With r²SCAN, we obtain for TaO2 (space group P-3c1) (non-spin-polarized) a density of 9.68 g/cm³ and a cohesive energy of 7.39 eV/atom. In the lab, TaO2 (tetragonal, P42/mnm) shows a density of 10 g/cm³ (298 K).
With r2SCAN+U, we obtain for RbVP2O7 (space group P21/c) a density of 3.42 g/cm³ and an energy above competing phases of -50 meV/atom.
With r2SCAN+rVV10, we obtain for YCF7 (space group I4/mcm) a density of 4.03 g/cm³, an energy above competing phases of 231 meV/atom and a cohesive energy of 4.95 eV/atom.
Calculations on SnIrTeSe6 (space group P312) with r2SCAN+rVV10 yield a density of 6.88 g/cm³, an energy above competing phases of 7 meV/atom, a cohesive energy of 3.60 eV/atom and a states at Fermi level of 0.44 per eV per atom.
With r²SCAN, we obtain for Li3MgTi6V2N12 (space group P-1) a density of 4.56 g/cm³, an energy above competing phases of 27 meV/atom, a cohesive energy of 5.73 eV/atom and a states at Fermi level of 0.15 per eV per atom.
With r²SCAN, we obtain for SrAg2SnO4 (space group C2/m) a density of 6.09 g/cm³, an energy above competing phases of 79 meV/atom and a cohesive energy of 4.30 eV/atom.
With r²SCAN, we obtain for RbFeSiO4 (space group C2) a density of 3.37 g/cm³, an energy above competing phases of 53 meV/atom and a cohesive energy of 5.38 eV/atom.
With r²SCAN, we obtain for TiMo4Fe3 (space group R-3m) a density of 8.73 g/cm³, an energy above competing phases of 185 meV/atom, a cohesive energy of 5.05 eV/atom and a states at Fermi level of 0.71 per eV per atom.